Simulation summary

Formula	Space group	System	Theory	Remark	Result
ordered AlSb0.5As0.5	#115	carbon dopant on an arsenic site (CAs), alloy with ordered site occupancies	hybrid DFT (HSE06)	spin-orbit coupling matters here, and is left out; may be too deep; not checked against measurements	acceptor ionization energy (-1/0) 0.08 eV; (-1/0) level's depth below the conduction band minimum 1.26 eV
vacancy of In beside an adatom of H in free-standing monolayer InSe	-	-	r2SCAN+rVV10+SOC	one charge is never the lowest in HSE06 (negative U); a lower state was found; such values missed their lab check	(+1/+2) level relative to the valence band maximum -0.10 eV; (+1/+2) level's depth below the conduction band minimum 2.15 eV; vacuum-aligned ε(+2/+1) -6.34 eV